compound & system & method & remark & Zn 1s binding energy shift in the initial-state approximation, relative to the Zn mean in the pristine film [eV] & initial-state Zn 1s core-level binding energy shift relative to the same atom in the defect-free structure [eV] \\
\hline
a-In–Ga–Zn–O with cation ratio In:Ga:Zn = 3:1:2 & Zn atom (bonded to 4 O; to 5 O without the defect; 2.59 Å from the defect) at an O vacancy (charge 0; the missing O was bonded to 1 In, 1 Ga and 2 Zn; nearest metals In at 1.4 Å, Zn at 1.8 Å, Zn at 2.6 Å, Ga at 3.0 Å and Ga at 3.6 Å) & DFT (r2SCAN) & not checked against measurements; a learned potential made the glass; with the core hole its sign may differ & -0.02 & 0.11 \\